tetragonal SiOS [I4<sub>1</sub>/a, No. 88] by r²SCAN → formation enthalpy -1.84 eV per atom
cubic Ni<sub>3</sub>ZnC [Pm-3m, No. 221] by r²SCAN → formation enthalpy -0.05 eV per atom
monoclinic LaInBiSb [P2<sub>1</sub>/m, No. 11] by r2SCAN+rVV10 → formation enthalpy -0.78 eV per atom
monoclinic Hf<sub>3</sub>Zr<sub>2</sub>NbN<sub>6</sub> [C2/m, No. 12] by r²SCAN → formation enthalpy -1.80 eV per atom
cubic CaCu<sub>3</sub>O<sub>4</sub> [Pm-3n, No. 223] by r2SCAN+U → formation enthalpy -1.45 eV per atom
tetragonal BaLaO<sub>2</sub> [I4<sub>1</sub>/amd, No. 141] by r²SCAN → formation enthalpy -2.87 eV per atom
rhombohedral Bi<sub>2</sub>Sb<sub>2</sub>Te<sub>3</sub> [R-3m, No. 166] by r2SCAN+rVV10 → formation enthalpy -0.18 eV per atom
LiIrIn2 [Fm-3m] by r2SCAN+rVV10 → formation enthalpy -0.40 eV per atom